Simulation summary

Calculations on RbZn₂SbH₂ in Cmcm, #63 with HSE06 hybrid DFT yield a computed least direct gap of 2.43 eV, a computed band gap with spin-orbit coupling of 2.12 eV and a computed least direct gap with spin-orbit coupling of 2.37 eV.

Calculations on TiNbMo in Fmm2, #42 with r2SCAN meta-GGA yield an interband ε2 (0.5 eV) of 122, an interband ε2 (0.75 eV) of 80, an interband ε2 (1 eV) of 52, an interband ε2 (1.25 eV) of 32, an interband ε2 (1.5 eV) of 27 and an interband ε2 (2 eV) of 23.

Calculations on Fr₂VOF₄·H₂O in C2/c, #15 with r²SCAN+U shifted to the HSE06 gap yield a refractive index at 589 nm (at 37° from a) of 1.56, a refractive index at 589 nm (at 39° from c) of 1.59 and a refractive index at 589 nm (along b) of 1.69.

With r2SCAN meta-GGA, we obtain for Sr₂Pt₄InGe₃ in P4̄m2, #115 a unscreened plasma energy of free electrons of 4.51 eV, a least unscreened plasma energy over polarisations of 3.28 eV, a lowest plasmon of 13.44 eV, a plasmonic quality −ε1/ε2 at 633 nm of 0.51, a sunlight absorbed by an opaque piece of 36 % and a daylight through a 10 nm film of 35 %.

Calculations on LaHIBr in R3m, #160 with r²SCAN+rVV10 yield a distance to the next valence band of 0.06 eV.

Calculations on HfCuP₂ in P4/nmm, #129 with r2SCAN meta-GGA yield an electrons per atom (filled shells, Hf 5d) of 3.2, a band centre from the Fermi level (filled shells, Hf 5d) of -4.44 eV, an electrons per atom (filled shells, Cu 3d) of 9.7, a band centre from the Fermi level (filled shells, Cu 3d) of -4.21 eV, an electrons per atom (filled shells, P 3p) of 3.7 and a band centre from the Fermi level (filled shells, P 3p) of -5.01 eV.

With r2SCAN meta-GGA, we obtain for MnCo₅ in Cmmm, #65 (remark: metallic, and in good metals electrons carry most of the heat) a bulk over shear modulus of 1.73, a longitudinal sound speed of 6.24 km/s, a transverse sound speed of 3.57 km/s, a mean sound speed of 3.97 km/s, a Debye temperature of 525 K and a minimum lattice thermal conductivity of 1.5 W/(m K).

Calculations on Y₂Pt₅Cu₂Ga in P4/mbm, #127 with r2SCAN meta-GGA yield a states at the Fermi level of 0.25 per eV per atom.

Calculations on Eu₂VF₈ in P1̄, #2 with r²SCAN+U yield a magnetisation of 1.11 T and a spin polarisation at Fermi level of 100 %.

With r²SCAN+rVV10, we obtain for Ba₄SbSe₂ in I4₁/amd, #141 a quadrupole coupling size (Sb) of 28.6 MHz, a highest NQR line (Sb) of 8.57 MHz, a field gradient Vzz (Se) of -3.46 ×10²¹ V/m² and a field gradient's asymmetry (Se) of 0.00.

Calculations on CuTeSCl in P21/c with r²SCAN+rVV10 yield an electrons per atom (filled shells, S 3p) of 4.4, a band centre from the valence band top (filled shells, S 3p) of -3.91 eV, an electrons per atom (filled shells, Cl 3p) of 5.6 and a band centre from the valence band top (filled shells, Cl 3p) of -3.53 eV.

Calculations on NaIr₃B₂ in P6/mmm, #191 with r2SCAN meta-GGA yield a volume of 13 Å³ per atom.

With r²SCAN+U, we obtain for CdMn7O12 in Im-3 a net moment of 1.4 μB per atom.

With r2SCAN meta-GGA, we obtain for La₂Fe₃IrGe₄ in P4̄m2, #115 an energy of formation of -0.5 eV per atom.

With r²SCAN+U+rVV10, we obtain for K₂VBr₄F₂ in I4/mmm, #139 a nearest neighbours (V–F) of 1.76 Å, a nearest neighbours (V–Br) of 2.53 Å and a nearest neighbours (K–Br) of 3.37 Å.

With r2SCAN meta-GGA, we obtain for CaLaAgS₃ in Pnma, #62 a volume of 23 Å³ per atom.

Calculations on SrY₅In₆ in Immm, #71 with r2SCAN meta-GGA yield a nearest neighbours (Y–In) of 3.21 Å and a nearest neighbours (Sr–In) of 3.37 Å.

Calculations on Sc2Ni3Rh in R-3m with r2SCAN meta-GGA yield a mean Bader basin volume (Sc) of 10.8 Å³, a mean Bader basin volume (Ni) of 14.4 Å³ and a mean Bader basin volume (Rh) of 19.7 Å³.

Calculations on Hf₃Cu in Pm3̄n, #223 with r2SCAN meta-GGA yield a mean Bader charge (Hf) of 0.52 e and a mean Bader charge (Cu) of -1.55 e.

With r²SCAN+rVV10, we obtain for C₁₈H₁₄N₂O₅ in Cmc2₁, #36 a nearest neighbours (C–H) of 1.08 Å, a nearest neighbours (C–O) of 1.21 Å, a nearest neighbours (C–N) of 1.30 Å and a nearest neighbours (C–C) of 1.38 Å.

Calculations on Fe₅Ti₃O₁₂ in P1, #1 with r²SCAN+U yield a bulk modulus of 189 GPa.

With HSE06 hybrid DFT, we obtain for CaSc₃(BO₃)₄ in R32, #155 a computed gap of one spin of 6.92 eV.

With r2SCAN meta-GGA, we obtain for CeYS3 in Pnma a hole mass (along b) of 6.0 m_e, a hole mass (along a) of 12 m_e and a hole mass (along c) of 42 m_e.

With r²SCAN shifted to the HSE06 gap, we obtain for K5ReO6 in C2/m an onset of direct absorption at 1 per μm of 4.10 eV, a computed onset above band gap of 0.28 eV, an onset of direct absorption at 10 per μm of 4.44 eV, a direct absorption at 589 nm of 0.00 per μm and an efficiency of an ideal solar cell 0.5 μm thick by direct absorption of 0.0 %.

With r2SCAN meta-GGA, we obtain for Li₂PbSnSeS₃ in Cm, #8 a r2SCAN gap without the coupling of 2.32 eV.

With r²SCAN+rVV10, we obtain for Y₈Ge₃TeSe₄ in R3̄m, #166 a colour CIELAB (L*) of 65, a colour CIELAB (a*) of 1, a colour CIELAB (b*) of 2 and a colour CIELAB (C*) of 3.

Calculations on CaPtSi₂ in Cmcm, #63 with r2SCAN meta-GGA yield a wavelength (dip in reflectance) of 560 nm and a reflectance (dip in reflectance) of 36 %.

With r²SCAN+rVV10, we obtain for SrSbS2F in P-1 a bulk modulus of 32 GPa.

With r²SCAN+U, we obtain for CeO in Fm-3m (remark: metallic, and in good metals electrons carry most of the heat) a bulk over shear modulus of 1.87, a longitudinal sound speed of 5.31 km/s, a transverse sound speed of 2.97 km/s, a mean sound speed of 3.30 km/s, a Debye temperature of 388 K and a minimum lattice thermal conductivity of 0.98 W/(m K).

With r²SCAN+U, we obtain for Na3NiGa2O6 in C2/m a volume of 10 Å³ per atom.

With r2SCAN meta-GGA, we obtain for Cu₃O₂(AsO₄) in Cmc2₁, #36 a largest spin moment within a sphere of 0.66 μB, a mean spin splitting in the top 1 eV of filled states of 0.027 eV, a mean spin splitting in the bottom 1 eV of empty states of 0.033 eV and a best other order less best altermagnet of 0.6 meV per magnetic atom.

Calculations on C₁₂H₁₀O₂ in P1̄, #2 with r²SCAN+rVV10 yield a gap slope with pressure of -84.9 meV/GPa, a computed gap slope with log volume of 1.19 eV, a computed least direct gap slope with log volume of 1.02 eV and a hydrostatic bulk modulus of 14.0 GPa.